- Y8ZnTe4Se3 in R-3m, neutral Te-on-Y antisite (next to 3 Se and 3 Te), 32-atom cell: HSE density of states within about 0.4 eV of the Fermi level 0.273 states/eV per atom
- AuPd2Si4 in R-3m, Ge_Si (7-fold site), 1 out of 28: HSE density of states within about 0.4 eV of the Fermi level 0.256 states/eV per atom
- Co2PtW in I-4m2: r2SCAN+rVV10 density of states within about 0.2 eV of the Fermi level 0.540 states/eV per atom, mean Fermi velocity 3.144 10⁵ m/s, spin polarisation near the Fermi level 19.26 %, largest spin moment on one atom 1.661 μB
- LaScPtNiZn4 in Amm2: HISS density of states within about 0.4 eV of the Fermi level 0.371 states/eV per atom, energy of mixing from La2PtNiZn4 and Sc2PtNiZn4 in the Amm2 structure 50.59 meV/atom
- Ir6MoTa5 in Cm, short dopant–dopant distance: SCAN+rVV10 (remark: doubtful: it includes the strain energy of another functional's geometry) interaction energy of the pair (negative for attraction) 0.126 eV
- Si2CGe in Fmm2, (100) surface, 5.2 Å film: HSE ionization potential 5.23 eV
- TaMoIr2Co4 in Amm2: r²SCAN lattice constant a 4.231 Å, lattice constant b 5.329 Å, lattice constant c 9.127 Å
- Nb8Ti in I4/mmm: r²SCAN density of states within about 0.4 eV of the Fermi level 1.418 states/eV per atom